Computed values

Calculations on the cesium sodium manganese oxide CsNa$_7$Mn$_2$O$_6$ [C2/m] with PBE+U yield a net magnetization of 0.00 μ_B/atom.
Calculations on the silver manganese titanium fluoride AgMnTi$_2$F$_{11}$ [C2/m] with r²SCAN yield a net magnetization of 0.33 μ_B/atom.
Calculations on a 2D form of zirconium vanadium sulfide ZrVS$_4$ with RPBE yield a net magnetization of 0.17 μ_B/atom.
Calculations on the lanthanum manganese aluminum oxide La$_2$MnAlO$_6$ [P4/mmm] (under 12 GPa pressure) with r²SCAN (remark: doubtful) yield a net magnetization of 0.40 μ_B/atom.
Calculations on the Mn-Fe-Ni compound MnFe$_2$Ni$_3$ [P4/mmm] (+1% isotropic strain within the (001) plane) with GGA-PBEsol yield a net magnetization of 1.32 μ_B/atom.
Calculations on AgCrO2 [C2/m] (-2% biaxial strain in the (100) plane) with GGA-PBEsol yield a net magnetization of 0.00 μ_B/atom.
Calculations on beta-Mn2V2O7 [C2/m] (-1.2% uniaxial strain along [010]) with SCAN yield a net magnetization of 0.91 μ_B/atom.
Calculations on the tantalum titanium oxide TaTiO$_4$ [Cmmm] with LDA yield a net magnetization of 0.00 μ_B/atom.
With LDA, we obtain for FeTe [Cmme] (-2.4% biaxial strain in the (001) plane) a net magnetization of 0.00 μ_B/atom.
With r²SCAN, we obtain for ilmenite TiFeO3 [R-3] a net magnetization of 0.00 μ_B/atom.
With AM05, we obtain for Ni$_2$O$_4$Si [Fd-3m] (+1.2% isotropic strain within the (111) plane) a net magnetization of 0.57 μ_B/atom.
With GGA-PBEsol, we obtain for As$_4$Co$_4$Cu$_4$LaY [Pm] a net magnetization of 0.13 μ_B/atom.
With PBE+U, we obtain for the sodium manganese oxide Na$_{14}$Mn$_2$O$_9$ [P-3] a net magnetization of 0.40 μ_B/atom.
With revPBE, we obtain for a 2D form of copper tin oxide CuSn$_3$O$_4$ (uniaxial strain ε$_{yy}$ = +6%, y in-plane and ⊥ shortest lattice vector) a net magnetization of 0.07 μ_B/atom.
With r2SCAN+rVV10, we obtain for the strontium zirconium ruthenium oxide Sr$_3$Zr$_2$RuO$_9$ [P4/mmm] a net magnetization of 0.14 μ_B/atom.
With LAK, we obtain for the Pt-Ni-Cu compound PtNiCu$_2$ [R3m] a net magnetization of 0.24 μ_B/atom.